{"compound": "FeNi4Pt7", "space_group": "P-1", "method": "r2SCAN", "electric field gradient V_zz at Fe [×10²¹ V/m²]": 1.94, "(V_xx − V_yy)/V_zz at the Fe site": 0.60}
{"compound": "CoAu5Zn6", "space_group": "C2/m", "method": "r2SCAN", "electric field gradient V_zz at Co [×10²¹ V/m²]": 1.16, "(V_xx − V_yy)/V_zz at the Co site": 0.17, "Co quadrupolar coupling magnitude [MHz]": 11.8, "highest pure quadrupole resonance frequency of cobalt [MHz]": 2.52}
{"compound": "LiSr₂CeTe₄", "space_group": "#10", "method": "r²SCAN+rVV10", "electric field gradient V_zz at Li [×10²¹ V/m²]": 0.019, "(V_xx − V_yy)/V_zz at the Li site": 0.37, "Li quadrupolar coupling magnitude [MHz]": 0.019, "highest pure quadrupole resonance frequency of lithium [MHz]": 0.010}
{"compound": "YZrAu₄Zn₂", "space_group": "#123", "method": "r2SCAN", "electric field gradient V_zz at Y [×10²¹ V/m²]": -0.25, "(V_xx − V_yy)/V_zz at the Y site": 0.00, "electric field gradient V_zz at Zr [×10²¹ V/m²]": -0.18, "(V_xx − V_yy)/V_zz at the Zr site": 0.00, "Zr quadrupolar coupling magnitude [MHz]": 0.753, "highest pure quadrupole resonance frequency of zirconium [MHz]": 0.226}
{"compound": "CaCoH3", "space_group": "Pm-3m", "method": "r2SCAN", "electric field gradient V_zz at Ca [×10²¹ V/m²]": 0.00, "electric field gradient V_zz at Co [×10²¹ V/m²]": 0.00, "electric field gradient V_zz at H [×10²¹ V/m²]": 0.70, "(V_xx − V_yy)/V_zz at the H site": 0.00, "H quadrupolar coupling magnitude [MHz]": 0.048, "highest pure quadrupole resonance frequency of hydrogen [MHz]": 0.036}
{"compound": "Ca₃BCNCl₂", "space_group": "#62", "method": "r2SCAN", "electric field gradient V_zz at N [×10²¹ V/m²]": -1.25, "(V_xx − V_yy)/V_zz at the N site": 0.19, "N quadrupolar coupling magnitude [MHz]": 0.616, "highest pure quadrupole resonance frequency of nitrogen [MHz]": 0.491}
{"compound": "AgAuF5", "space_group": "C2/c", "method": "r²SCAN+rVV10", "electric field gradient V_zz at Ag [×10²¹ V/m²]": 13.3, "(V_xx − V_yy)/V_zz at the Ag site": 0.87}
{"compound": "Nb₄InC₂Bi", "space_group": "#187", "method": "r2SCAN", "electric field gradient V_zz at Bi [×10²¹ V/m²]": -39.2, "(V_xx − V_yy)/V_zz at the Bi site": 0.00, "Bi quadrupolar coupling magnitude [MHz]": 400, "highest pure quadrupole resonance frequency of bismuth [MHz]": 66.6}
{"compound": "LiIn5Se8", "space_group": "P-42m", "method": "r²SCAN+rVV10", "electric field gradient V_zz at Li [×10²¹ V/m²]": -0.026, "(V_xx − V_yy)/V_zz at the Li site": 0.00, "Li quadrupolar coupling magnitude [MHz]": 0.025, "highest pure quadrupole resonance frequency of lithium [MHz]": 0.013}
{"compound": "Pd₄BiAs₂", "space_group": "#136", "method": "r2SCAN", "electric field gradient V_zz at Bi [×10²¹ V/m²]": -10.1, "(V_xx − V_yy)/V_zz at the Bi site": 0.21, "Bi quadrupolar coupling magnitude [MHz]": 103, "highest pure quadrupole resonance frequency of bismuth [MHz]": 17.2, "electric field gradient V_zz at As [×10²¹ V/m²]": -10.9, "(V_xx − V_yy)/V_zz at the As site": 0.23}
{"compound": "SrCa2GaN", "space_group": "P4/mmm", "method": "r²SCAN+rVV10", "electric field gradient V_zz at N [×10²¹ V/m²]": 0.60, "(V_xx − V_yy)/V_zz at the N site": 0.68, "N quadrupolar coupling magnitude [MHz]": 0.296, "highest pure quadrupole resonance frequency of nitrogen [MHz]": 0.272}
{"compound": "Ba4SrBi3O12", "space_group": "Im-3m", "method": "r2SCAN", "electric field gradient V_zz at Ba [×10²¹ V/m²]": 1.56, "(V_xx − V_yy)/V_zz at the Ba site": 0.00, "Ba quadrupolar coupling magnitude [MHz]": 8.91, "highest pure quadrupole resonance frequency of barium [MHz]": 4.45, "electric field gradient V_zz at Sr [×10²¹ V/m²]": 0.00, "electric field gradient V_zz at Bi [×10²¹ V/m²]": -49.4}
{"compound": "ScTiTaO6", "space_group": "P42nm", "method": "r2SCAN", "electric field gradient V_zz at Sc [×10²¹ V/m²]": 2.22, "(V_xx − V_yy)/V_zz at the Sc site": 0.05, "Sc quadrupolar coupling magnitude [MHz]": 11.8, "highest pure quadrupole resonance frequency of scandium [MHz]": 2.53, "electric field gradient V_zz at Ti [×10²¹ V/m²]": -1.84, "(V_xx − V_yy)/V_zz at the Ti site": 0.00}
{"compound": "K₂SrTa₂O₇", "space_group": "#139", "method": "r2SCAN", "electric field gradient V_zz at K [×10²¹ V/m²]": 0.141, "(V_xx − V_yy)/V_zz at the K site": 0.00, "K quadrupolar coupling magnitude [MHz]": 0.206, "highest pure quadrupole resonance frequency of potassium [MHz]": 0.103, "electric field gradient V_zz at Sr [×10²¹ V/m²]": 1.06, "(V_xx − V_yy)/V_zz at the Sr site": 0.00}
{"compound": "HfZr6Zn", "space_group": "Pm-3", "method": "r2SCAN", "electric field gradient V_zz at Hf [×10²¹ V/m²]": 0.00, "electric field gradient V_zz at Zr [×10²¹ V/m²]": 14.4, "(V_xx − V_yy)/V_zz at the Zr site": 0.13, "Zr quadrupolar coupling magnitude [MHz]": 61.4, "highest pure quadrupole resonance frequency of zirconium [MHz]": 18.4, "electric field gradient V_zz at Zn [×10²¹ V/m²]": 0.00}
{"compound": "SrCa₄Sn₁₅", "space_group": "#123", "method": "r2SCAN", "electric field gradient V_zz at Sr [×10²¹ V/m²]": 0.91, "(V_xx − V_yy)/V_zz at the Sr site": 0.00, "Sr quadrupolar coupling magnitude [MHz]": 6.74, "highest pure quadrupole resonance frequency of strontium [MHz]": 1.12}